Simulation summary

compound  symmetry  case  method  remark  residual resistivity [μΩ cm]  residual resistivity per defect concentration [μΩ cm per % of sites]
tetragonal copper dialuminide  No. 140  random vacancies on the Al sublattice, concentration 18% on the aluminum sublattice, 11.9 per 100 sites overall, frozen ions, orientationally averaged  LDA + Kubo-Greenwood on PBEsol geometries  not checked against measurements; the lattice partly rebuilt itself on relaxing; a cell changed shape, which a film might not allow  37.8  3.2
hexagonal titanium  No. 194  oxygen atoms inserted at random interstitial positions, mean over directions with stationary atoms, 3.1 defects for every 100 sites of the host lattice  LDA + Kubo-Greenwood on PBEsol geometries  not checked against measurements; the extrapolation to zero broadening is over 20% unsure; may be somewhat high, as the method gives the perfect crystal a resistivity too  36.2  12